DFT results

compound	case	theory	remark	(+3/+2) charge transition level above the VBM of amorphous InGaZnO4 [eV]	(+3/+1) charge transition level above the VBM of amorphous InGaZnO4 [eV]
carbon on oxygen's site with extra fluorine near the interface of amorphous SiO2 on amorphous InGaZnO4, model 2	2.0 Å deep in a-InGaZnO4, measured from interface 1	r²SCAN	one site in one model; one charge is only metastable; the glass itself may hold the carrier; includes a wider rearrangement of the stack; the same calculation in HSE06 missed its lab check	2.31	1.76